With DFT-r2SCAN, we obtain for orthorhombic Ca4La4IrPd31Al8 in Pmmm, no. 47 a mass per unit volume of 9.20 g/cm^3, an E_hull (compound itself excluded from the hull) of 54 meV/atom, an atomisation energy per atom of 4.68 eV/atom and a density of states at the Fermi energy of 0.36 per eV per atom. With r²SCAN+U+rVV10, we obtain for monoclinic CuPd(HCO3)(NO3)3 in P21, no. 4 a mass per unit volume of 2.98 g/cm^3 and an E_hull (compound itself excluded from the hull) of 40 meV/atom. Calculations on orthorhombic Sc4MgSb4Te in Immm, no. 71 with r²SCAN+rVV10 yield a mass per unit volume of 5.34 g/cm^3, an E_hull (compound itself excluded from the hull) of 61 meV/atom, an atomisation energy per atom of 4.29 eV/atom and a density of states at the Fermi energy of 0.14 per eV per atom. Calculations on tetragonal LiCu2TaTe4 in P-42m, no. 111 with r²SCAN+rVV10 yield a mass per unit volume of 6.11 g/cm^3, an E_hull (compound itself excluded from the hull) of 34 meV/atom and an atomisation energy per atom of 3.97 eV/atom. Calculations on Bi2Ni2O7 in Fd-3m with DFT-r2SCAN yield a mass per unit volume of 8.43 g/cm^3, an E_hull (compound itself excluded from the hull) of 130 meV/atom, an atomisation energy per atom of 4.03 eV/atom and a density of states at the Fermi energy of 0.51 per eV per atom. Calculations on monoclinic Cs4SnGeSi2 in C2/c, no. 15 with r²SCAN+rVV10 yield a mass per unit volume of 4.15 g/cm^3, an E_hull (compound itself excluded from the hull) of 31 meV/atom and an atomisation energy per atom of 2.80 eV/atom. With DFT-r2SCAN, we obtain for tetragonal Ti11Mo5N15 in P4mm, no. 99 a mass per unit volume of 6.61 g/cm^3, an E_hull (compound itself excluded from the hull) of 49 meV/atom, an atomisation energy per atom of 6.36 eV/atom and a density of states at the Fermi energy of 0.34 per eV per atom. With r²SCAN+U, we obtain for triclinic Y17FeMo6O36 in P1, no. 1 a mass per unit volume of 5.36 g/cm^3 and an E_hull (compound itself excluded from the hull) of 15 meV/atom. Calculations on trigonal Zr36Cd18N19 in P3m1, no. 156 with DFT-PBEsol yield a mass per unit volume of 7.50 g/cm^3, an E_hull (compound itself excluded from the hull) of 40 meV/atom and a density of states at the Fermi energy of 0.44 per eV per atom. With r²SCAN+rVV10, we obtain for hexagonal SrBe4SnO7 in P63mc, no. 186 a mass per unit volume of 4.97 g/cm^3, an E_hull (compound itself excluded from the hull) of -33 meV/atom and an atomisation energy per atom of 6.03 eV/atom. With B3LYP, we obtain for monoclinic LiY7Cu16O32 in P2, no. 3 a mass per unit volume of 5.74 g/cm^3 and an E_hull (compound itself excluded from the hull) of 36 meV/atom. With r²SCAN+rVV10, we obtain for tetragonal LiN4 in I41/amd, no. 141 a mass per unit volume of 1.77 g/cm^3, an E_hull (compound itself excluded from the hull) of 56 meV/atom, an atomisation energy per atom of 4.32 eV/atom and a density of states at the Fermi energy of 0.31 per eV per atom.